## Ta3O6N (Cm)
r²SCAN+rVV10, averaged at 300 K results
average hole effective mass: 24.00 m₀